compound & symmetry & system & theory & remark & result \\
\hline
monoclinic hafnium dioxide & #14 & nearest-neighbor Vac$_{\mathrm{O}}$–La$_{\mathrm{Hf}}$ pair, on the O site with 3 Hf neighbours at a mean 2.08 Å, net spin 0 μB at charge -1 and 1 μB at charge -2 & DD-r2SCAN + one-dimensional multiphonon theory with HSE06 coupling & such values missed their lab check badly, and real capture can be far faster & σ$_{n}$ (direct multiphonon, 300 K, q = -1) 1.6e-16 cm² \\
4H-carborundum & #186 & nearest-neighbor Vac$_{\mathrm{Si}}$–O$_{\mathrm{C}}$ pair, on the hexagonal site of C and the quasi-cubic site of Si, net spin 1 μB at charge +1 and 2 μB at charge 0 & HISS + one-dimensional multiphonon theory with HSE06 coupling & may be a broken-symmetry spin state; other routes probably dominate; such values missed their lab check badly, and real capture can be far faster & hole capture cross-section σ$_{p}$ at 300 K via direct multiphonon emission, defect charge q = 0 before capture 3.3e-21 cm² \\
β-gallia & #12 & Vac$_{\mathrm{Ga}}$, on the Ga site with 4 O neighbours at a mean 1.84 Å, net spin 2 μB at charge -1 and 1 μB at charge -2, in a metastable form at charge -2 & HSE06 + one-dimensional multiphonon theory & one charge is never the lowest (negative U); the carrier changes its orbital on the way; from an extrapolated curve; such values missed their lab check badly, and real capture can be far faster & σ$_{n}$ (direct multiphonon, 300 K, q = -1) 1.9e-18 cm²; σ$_{n}$ (direct multiphonon, 150 K, q = -1) 3.9e-19 cm²; σ$_{n}$ (direct multiphonon, 450 K, q = -1) 4.8e-18 cm²; electron trapping coefficient at 300 K via direct multiphonon emission, trap charge state -1 prior to capture 4.4e-11 cm³/s; activation energy of the electron capture cross-section near 300 K, charge state -1 0.06 eV \\
indium gallium zinc oxide & #10 & nearest-neighbor H$_{\mathrm{i}}$–Li$_{\mathrm{Zn}}$ pair, with its cations ordered, net spin 1 μB at charge +1 and 0 μB at charge 0 & HSE06 + one-dimensional multiphonon theory & from an extrapolated curve; such values missed their lab check badly, and real capture can be far faster & hole capture cross-section σ$_{p}$ at 300 K via direct multiphonon emission, defect charge q = 0 before capture 3.8e-17 cm²; hole capture cross-section σ$_{p}$ at 150 K via direct multiphonon emission, defect charge q = 0 before capture 2.8e-18 cm²; hole capture cross-section σ$_{p}$ at 450 K via direct multiphonon emission, defect charge q = 0 before capture 1.2e-16 cm²; hole capture coefficient C$_{p}$ at 300 K by direct multiphonon capture, initial charge state 0 3.1e-10 cm³/s; E$_{a}$ of the hole-capture cross-section σ$_{p}$(T) around 300 K (initial charge state q = 0) 0.09 eV \\
gallium(III) nitride & - & K$_{\mathrm{Ga}}$, net spin 2 μB at charge 0 and 1 μB at charge -1 & DD-r2SCAN + one-dimensional multiphonon theory with HSE06 coupling & the spin is unsure; from an extrapolated curve; other routes probably dominate; such values missed their lab check badly, and real capture can be far faster & hole capture cross-section σ$_{p}$ at 300 K via direct multiphonon emission, defect charge q = -1 before capture 4.6e-17 cm² \\
α-quartz silicon dioxide & - & Ir$_{\mathrm{i}}$, net spin 2 μB at charge +1 and 1 μB at charge 0, in a metastable form at charge +1 & r2SCAN + one-dimensional multiphonon theory with HSE06 coupling & other routes probably dominate; depends on where the coupling is taken; such values missed their lab check badly, and real capture can be far faster & σ$_{n}$ (direct multiphonon, 300 K, q = +1) 1.6e-18 cm² \\
β-trisilicon tetranitride & - & Hg$_{\mathrm{Si}}$, net spin 2 μB at charge 0 and 1 μB at charge -1 & HISS + one-dimensional multiphonon theory with HSE06 coupling & near or past the s-wave limit, so it only shows fast capture; depends on where the coupling is taken; such values missed their lab check badly, and real capture can be far faster & hole capture cross-section σ$_{p}$ at 300 K via direct multiphonon emission, defect charge q = -1 before capture 6.3e-14 cm² \\
elemental silicon & - & nearest-neighbor Na$_{\mathrm{i}}$–Pt$_{\mathrm{Si}}$ pair, net spin 1 μB at charge +2 and 0 μB at charge +1 & HSE06 + one-dimensional multiphonon theory & the spin is unsure; the pair isn't bound at some charges; one charge would lose its carrier to a band; the carrier changes its orbital on the way; such values missed their lab check badly, and real capture can be far faster & hole capture cross-section σ$_{p}$ at 300 K via direct multiphonon emission, defect charge q = +1 before capture 6e-17 cm²; hole capture cross-section σ$_{p}$ at 150 K via direct multiphonon emission, defect charge q = +1 before capture 8.6e-18 cm²; hole capture cross-section σ$_{p}$ at 450 K via direct multiphonon emission, defect charge q = +1 before capture 1.2e-16 cm²; hole capture coefficient C$_{p}$ at 300 K by direct multiphonon capture, initial charge state +1 9.4e-10 cm³/s; E$_{a}$ of the hole-capture cross-section σ$_{p}$(T) around 300 K (initial charge state q = +1) 0.05 eV \\